Calculated properties

| crystal | system | method | remark | E_B(O 1s) (adsorbate-free surface E_vac = 0, calibrated to one experimental line) [eV] | binding energy offset of the oxygen 1s photoemission peak from the substrate's own peak [eV] |
|---|---|---|---|---|---|
| hydroxylated monoclinic HfO2(001), with 7.6 bridging OH per nm² | surface O atom (bonded to 2 Hf, and to Zr of the adsorbate; 0.1 Å below the adsorbate-free surface's top heavy atom) beside reacted Zr(NMe2)4 (turned into C8H26N4Zr (with H2 from the slab, on O)), coverage 0.95 per nm² | PBEsol ΔSCF on r2SCAN+rVV10 geometries | its lab check passed, but had no case like this; other products may be lower | 535.46 | 0.05 |